Calculated properties

DFT-r2SCAN predicts that the (100) face of tetragonal HgNa2Se4Sn (space group I-4) (13.5-Å-thick slab) has an IP of 5.83 eV.
HISS predicts that the (110) face of monoclinic HfO6V2 (space group C2/m) (6.5-Å-thick slab) has an IP of 7.65 eV.
r2SCAN+D3(BJ)-ATM predicts that a sheet of V2CdBr6 (space group C2/m) (2 layers) (remark: not the ground state) has an IP of 5.34 eV.
SOGGA predicts that the (11-20) face of rhombohedral CdPb3Te4 (space group R-3m) (11.2-Å-thick slab) has an IP of 4.73 eV.
DFT-HSE06 predicts that the (110) face of cubic H6OsSr2 (space group Fm-3m) (5.3-Å-thick slab) has an IP of 4.31 eV.
rVV10 gives a 2D sheet of monoclinic IrS4Sn (space group P2/m) (2 ML) an IP of 5.82 eV.
DFT-PBEsol predicts that the (110) surface of rock-salt GaN (space group Fm-3m) (13.4 Å film) has an IP of 4.75 eV. Measurements on GaN (P63mc) find an ionisation energy of 7.5 eV (p-type; sum of electron affinity and band gap).
DFT-PBEsol gives the (001) surface of Rb2VSe5 (space group C2) (4.9 Å film) (remark: not the ground state) an IP of 3.56 eV.
DFT-PBEsol gives the (010) face of monoclinic AsCsZn (space group C2/m) (10.4-Å-thick slab) an IP of 3.57 eV.
DFT-PBEsol gives the (001) face of monoclinic GaKSe2 (space group C2/c) (10.7-Å-thick slab) an IP of 5.38 eV.
GAM gives the (001) face of monoclinic ordered Ga0.5Al0.5P (space group P2_1/m) (6.4-Å-thick slab) an IP of 5.55 eV.
DFT-HSE06 predicts that the (100) face of orthorhombic ordered AlP0.5As0.5 (space group Pca2_1) (3.4-Å-thick slab) has an IP of 6.21 eV.